Computed values

Q: What does LAK + Boltzmann transport with a constant relaxation time give for Y3Cu4Sn4 (Immm) (r2SCAN structure, axes a < b < c) (remark: the same calculation in r2SCAN missed its lab check on Hall coefficients for a constant mean free path; so anisotropic that a polycrystal's value can lie far from the mean)?
A: The ordinary RH (B ∥ a, B → 0, 295 K) is 5.90 ×10⁻¹⁰ m³/C, the low-field ordinary Hall constant at 295 K for a field applied along the b direction (positive if hole-like) is 1.14 ×10⁻¹⁰ m³/C, the RH (ordinary, B → 0, B ∥ c, T = 295 K, negative if electron-like) is 12.8 ×10⁻¹⁰ m³/C and the directionally averaged low-field Hall coefficient R0 at T = 295 K is 6.62 ×10⁻¹⁰ m³/C.

Q: What does PBEsol + Boltzmann transport with a constant mean free path give for Cu2ZnGeTe4 (I-42m) (r2SCAN structure) (remark: the same calculation in r2SCAN missed its lab check; without dispersion, so weakly bound layers or chains may lie too far apart; its Fermi surface is small, so slight doping could change this greatly; it has a gap, or nearly one, in some functional, so may be no metal; a component's sign depends on the scattering that is assumed)?
A: The ordinary RH (B ∥ a, B → 0, 295 K) is 51.3 ×10⁻¹⁰ m³/C, the RH (ordinary, B → 0, B ∥ c, T = 295 K, negative if electron-like) is -12.2 ×10⁻¹⁰ m³/C and the directionally averaged low-field Hall coefficient R0 at T = 295 K is 30.1 ×10⁻¹⁰ m³/C.